Simulation summary

r²SCAN+rVV10 gives NEtMe2 adsorbed on α-cristobalite SiO2(101) with 4.9 single silanols per nm² (coverage 0.61 per nm², intact) (remark: this method missed its lab check) an energy of adsorption, negative when adsorption is favorable of -0.96 eV.